Gd2Os2GaB2 [C2/c, #15] by PBE+U → formation energy from the elements -0.5 eV per atom
HfCoSi [F-43m, #216] by r²SCAN → formation energy from the elements -0.6 eV per atom
SrMgO2 [P4/mmm] by MACE-MPA-0 (machine-learned potential) → formation energy from the elements -2.5 eV per atom
ScInBi2O6 [R3, #146] by GGA-PBE → formation energy from the elements -1.9 eV per atom
Na2FeCoAs2 [P-4m2] by PET-OMat-S (machine-learned potential) → formation energy from the elements -0.3 eV per atom
Nb2WCrN4 [Amm2, #38] by PET-OMat-S (machine-learned potential) → formation energy from the elements -0.8 eV per atom
CdPbSi [P6_3/mmc, #194] by r²SCAN → formation energy from the elements 0.5 eV per atom
Pd8In3Bi [P-6m2, #187] by GGA-PBEsol (remark: doubtful: it includes the strain energy of another functional's geometry) → formation energy from the elements -0.4 eV per atom
Cr3CBi [Cmcm, #63] by GGA-PBE → formation energy from the elements 0.3 eV per atom
Cd3PbS4 [Amm2] by PBEsol+D3(BJ) (remark: doubtful: it includes the strain energy of another functional's geometry) → formation energy from the elements -0.5 eV per atom
InGa2As3 [R3, #146] by GGA-PBEsol → formation energy from the elements -0.2 eV per atom
ordered PbHf0.5Zr0.5O3 [P4/mmm, #123] by MACE-MPA-0 (machine-learned potential) → formation energy from the elements -2.6 eV per atom
NaInW2O8 [P2, #3] by GGA-PBEsol → formation energy from the elements -2.1 eV per atom
B5P3As2 [Imm2, #44] by r²SCAN → formation energy from the elements -0.3 eV per atom
ordered Na0.5K0.5HO [Pm, #6] by SevenNet-l3i5 (machine-learned potential) → formation energy from the elements -1.3 eV per atom
Sr2HfSnO6 [P4/m, #83] by GGA-PBE → formation energy from the elements -2.8 eV per atom